DFT results

| formula | space group | theory | reflectance at a wavelength of 450 nm [%] | reflectance at a wavelength of 550 nm [%] | reflectance at a wavelength of 633 nm [%] | reflectance at a wavelength of 650 nm [%] |
|---|---|---|---|---|---|---|
| tetragonal LaCu$_{4}$GeP$_{2}$ | P4/nmm | r²SCAN | 54 | 50 | 47 | 46 |
| ScHf2As3 | C2/m | r²SCAN | 41 | 36 | 36 | 37 |